First-principles data

Formula  Space group  System  Method  Remark  Result
1T-TiTe2  P-3m1  +1% strain along the [11-20] axis, no transverse cell relaxation  rVV10  -  density of states within about 0.2 eV of the Fermi level 0.524 states/eV per atom; mean Fermi velocity 3.634 10⁵ m/s; energy relative to the unstrained cell 0.673 meV/atom; uniaxial stress, positive in tension 0.749 GPa
Fe2Pd2Ni3  C2/m  (001) biaxial strain, ε = +0.8%  SOGGA  -  density of states within about 0.2 eV of the Fermi level 0.981 states/eV per atom; spin polarisation near the Fermi level -70.70 %; largest spin moment on one atom 2.849 μB
YRhP  I41md  -  HSE12s  -  density of states within about 0.2 eV of the Fermi level 0.351 states/eV per atom
Zr3Pd2NiAl3  P-62m  under uniaxial strain of +1% in the [11-20] direction  TPSS  -  density of states within about 0.2 eV of the Fermi level 0.485 states/eV per atom
Hf3Zr3AgSb2  P-62m  -  LDA  -  density of states within about 0.2 eV of the Fermi level 0.708 states/eV per atom
YbScRh2Te2  P-4m2  (001) biaxial strain, ε = +1%  r2SCAN  doubtful: two programs disagree under PBEsol  density of states within about 0.2 eV of the Fermi level 0.548 states/eV per atom; energy relative to the unstrained cell 2.312 meV/atom
TaW2N3  R32  -  optB88-vdW  -  density of states within about 0.2 eV of the Fermi level 0.475 states/eV per atom
Ca4Se3  R-3m  -  rMS-RPBEl  -  density of states within about 0.2 eV of the Fermi level 0.106 states/eV per atom
UFeGa5  P4/mmm  -  PBEsol  -  density of states within about 0.2 eV of the Fermi level 0.873 states/eV per atom; spin polarisation near the Fermi level 1.99 %; largest spin moment on one atom 1.184 μB
PuRu3C  Pm-3m  -  MS-PBEl  -  density of states within about 0.2 eV of the Fermi level 1.985 states/eV per atom; spin polarisation near the Fermi level 79.36 %; largest spin moment on one atom 4.540 μB
ZrNbSi2Bi2  P4mm  -  mBEEF  doubtful  density of states within about 0.2 eV of the Fermi level 0.291 states/eV per atom
Ti4InN2S  P-6m2  (11-20) biaxial strain, ε = +1.2%  WC  -  density of states within about 0.2 eV of the Fermi level 0.545 states/eV per atom
V2Pd3  I4/mmm  under uniaxial strain of -1.5% in the [110] direction  OFR2  -  density of states within about 0.2 eV of the Fermi level 1.005 states/eV per atom
Sr2VGeO6  Fm-3m  +1.5% shear, axes [001] and [110]  PBEsol  -  density of states within about 0.2 eV of the Fermi level 0.425 states/eV per atom; spin polarisation near the Fermi level 100 %; largest spin moment on one atom 0.966 μB; energy relative to the unstrained cell 0.986 meV/atom; shear stress 1.899 GPa
HNiTe2  Pmn21  -  vdW-DF-cx  -  density of states within about 0.2 eV of the Fermi level 0.339 states/eV per atom
TiPdNiAl  P-6m2  -  vdW-DF2  -  density of states within about 0.2 eV of the Fermi level 0.796 states/eV per atom
Pd3Ag2Sb  Cmmm  -  optB88-vdW  -  density of states within about 0.2 eV of the Fermi level 0.466 states/eV per atom
Co4NiCu  P-6  -  HSEsol  -  density of states within about 0.2 eV of the Fermi level 0.389 states/eV per atom; spin polarisation near the Fermi level -42.17 %; largest spin moment on one atom 2.170 μB
Cd8Pb  I4/mmm  -  r2SCAN+SOC  doubtful  density of states within about 0.2 eV of the Fermi level 0.292 states/eV per atom
HfZrTiTe6  Cm  -  mBEEF  -  density of states within about 0.2 eV of the Fermi level 0.283 states/eV per atom
TaSSe  R3m  using the ReSSe cell parameters  r2SCAN+rVV10  doubtful: it relaxed to a cell whose proportions differ from the given one's by over 8%  density of states within about 0.2 eV of the Fermi level 0.707 states/eV per atom; mean Fermi velocity 2.943 10⁵ m/s
MgNi2Al  P63/mmc  -  mBEEF  -  density of states within about 0.2 eV of the Fermi level 0.518 states/eV per atom; energy relative to the P4/mmm structure 126.6 meV/atom
Ca3ScPt4  P4/mmm  -  HSE06  doubtful  density of states within about 0.2 eV of the Fermi level 0.356 states/eV per atom
Ag7Ni2  Fmmm  -  PBEsol  -  density of states within about 0.2 eV of the Fermi level 0.509 states/eV per atom; energy relative to the I4/mmm structure 16.56 meV/atom